Simulation summary

| Compound | Case | Theory | Remark | Transition level ε(1+/1-) measured down from the CBM [eV] |
|---|---|---|---|---|
| F on O's site in amorphous InGaZnO4 | at an O site originally bonded to Ga at 1.86 Å, Zn at 1.97 Å, In at 2.21 Å | DFT-HSE06 | a learned potential made the glass; not checked against measurements; one site in one model; includes a lasting rearrangement of the glass | -0.81 |